Computed values

* amorphous InGaZnO4 (cooled at 3 K/ps), Ga atom (neighbours O at 1.84, 1.87 and 1.89 Å; H at 1.52 Å; nearest metal Zn at 2.97 Å; 1.52 Å from the defect) at an O vacancy holding one H (charge -1; as H on metal; the missing O was bonded to 1 In, 1 Ga and 2 Zn; nearest metals Ga at 1.2 Å, Ga at 1.7 Å, Ga at 2.8 Å, Zn at 3.0 Å and In at 3.3 Å): HSE06 on r²SCAN geometries (remark: such values missed their lab check; a learned potential made the glass; it may ionize in a larger cell; metals trap two of the electrons, and in HSE06 such forms are almost never as stable as charge +1) quadrupole coupling C_Q of ⁷¹Ga -29.0 MHz, field-gradient asymmetry η 0.84